Simulation summary

crystal; symmetry; system; functional; remark; result
amorphous InGaZnO4; -; "O atom (bonded to 1 In and 2 Ga; 2.93 Å from the defect) at an O vacancy holding two H (charge +2; as one H on metal and a hydroxyl; the missing O was bonded to 3 In and 1 Zn; nearest metals In at 2.0 Å, In at 2.3 Å, In at 2.4 Å, Zn at 2.4 Å and Zn at 3.0 Å)"; r2SCAN meta-GGA; "such values missed their lab check; a learned potential made the glass"; "NQCC C_Q for ¹⁷O -4.44 MHz; EFG asymmetry parameter η 0.80"
hydroxylated α-cristobalite SiO₂(101) (4.9 OH/nm², single silanols); -; etch step (*O)3SiCl + HF(g) → (*O)3SiF + HCl(g) (HF replacing Cl), 1.63 nm² supercell; transition-state theory on RPBE//r2SCAN+rVV10; "r2SCAN+rVV10 missed its lab check on barriers; a higher saddle may lie on the way"; "log10 of the forward rate per vacant site (s⁻¹) from the gas at a reactant partial pressure of 1 Torr and 25 °C -20.7; log10 of the forward rate per vacant site (s⁻¹) from the gas at a reactant partial pressure of 1 Torr and 250 °C -10.7; log10 of the forward rate per vacant site (s⁻¹) from the gas at a reactant partial pressure of 1 Torr and 600 °C -5.3; log10 of the rate constant in s⁻¹ for reaction from the adsorbed state at 25 °C -16.5; log10 of the rate constant in s⁻¹ for reaction from the adsorbed state at 250 °C -3.9; log10 of the rate constant in s⁻¹ for reaction from the adsorbed state at 600 °C 2.8"
bare Ru(0001); -; "C atom (bonded to H and 2 C, and to Ru of the surface; one of 4 alike) of intact adsorbed MgCp2, coverage 0.99 per nm²"; RPBE ΔSCF on r2SCAN+rVV10 geometries; "its lab check passed, but had no case like this; partly dissociated, with a bond stretched by over 18%"; carbon 1s electron binding energy below the Fermi level after calibration against a single experimental peak 284.05 eV
HfO₂; Pca2₁, orthorhombic; point defect Auᵢ; r2SCAN meta-GGA; "the guest may have taken a host atom's site; this charge state isn't settled"; d_NN(Au–O) at q = -3 2.48 Å